Q: What does r²SCAN+U give for CoVO4 (Cmcm)?
A: The energy above the hull (EAH) is 38 meV atom⁻¹ and the density is 4.52 g/cm^3.

Q: What does r2SCAN meta-GGA give for Hf4PS5 (C2/m, #12)?
A: The ε″ (interband, 3 eV) is 6.2 and the ε″ (interband, 5 eV) is 6.2.

Task: estimate the r2SCAN meta-GGA result for Ba2MgZn7 (P-4m2).
Answer: modulus of the magnesium nuclear quadrupole coupling e²Qq/h 2.24 MHz and max. NQR freq. (Mg) 0.672 MHz

Q: What does r2SCAN meta-GGA give for La3ZnGa2 (P-3m1)?
A: The C11 is 93.1 GPa, the C12 is 36.2 GPa, the C13 is 29.0 GPa, the C33 is 100 GPa, the C44 is 23.1 GPa and the C14 is -8.9 GPa.

Q: What does r2SCAN meta-GGA give for W2Mn3Fe (P6_3/mmc, #194)?
A: The heat of formation is 0.12 eV per atom.

Task: estimate the r2SCAN meta-GGA result for AgTi4S8 (F-43m, #216).
Answer: absorption cross section per particle volume (C_abs/V) for a small sphere immersed in water, 400 to 700 nm 15 μm²/μm³ and absorption cross section per particle volume (C_abs/V) for a small sphere immersed in water, 700 to 1350 nm 4.7 μm²/μm³

Q: What does HSE06 hybrid DFT give for Rb3CeY2O6 (C2/m, #12)?
A: The calculated direct gap Eg^dir is 2.44 eV.

Task: estimate the r²SCAN+rVV10 result for ordered KMg0.5Cd0.5As (P-4m2, #115).
Answer: heat of formation -0.71 eV per atom

Task: estimate the r²SCAN+rVV10 shifted to the HSE06 gap result for NH4AgWS4 (I-4, #82).
Answer: calculated optical absorption onset relative to Eg 0.31 eV, direct absorption onset at α = 10 μm⁻¹ 2.81 eV, coefficient of direct absorption for 589 nm light 0.00 per μm and limiting efficiency of a 0.5-micrometre-thick solar cell based on the direct absorption spectrum 6.6 %

Q: What does r²SCAN+rVV10 give for Ca3Bi4 (Cmcm, #63)?
A: The ε″ (interband, 3 eV) is 12 and the ε″ (interband, 5 eV) is 6.9.

Q: What does r2SCAN meta-GGA give for Ta5Mn4Ru (P4/mmm, #123)?
A: The number of 5d electrons per tantalum atom in filled states is 3.9, the band center ε_5d − EF of occupied Ta states is -3.21 eV, the number of 3d electrons per manganese atom in filled states is 6.0, the band center ε_3d − EF of occupied Mn states is -2.19 eV, the number of 4d electrons per ruthenium atom in filled states is 7.3 and the band center ε_4d − EF of occupied Ru states is -3.77 eV.

Q: What does r2SCAN meta-GGA give for NaMgScF6 (P-31c, #163)?
A: The average Bader volume per Na atom is 8.5 Å^3, the average Bader volume per Mg atom is 4.5 Å^3, the average Bader volume per Sc atom is 8.2 Å^3 and the average Bader volume per F atom is 16.0 Å^3.